Calculated properties

H_i near the Si3N4/Al0.25Ga0.75N interfaces (polar faces of Al0.25Ga0.75N) (3.6 Å into the Al0.25Ga0.75N from interface 1, the metal face, (0001), of Al0.25Ga0.75N against Si3N4, bonded to 1 N at charge +1, bonded to 1 Al + 2 Ga at charge -1) was studied in HISS (remark: one site in one model; its depth differs with its charge; the same calculation in HSE06 missed its lab check), where its defect transition level (+1/-1) above EV of Al0.25Ga0.75N equals 3.45 eV.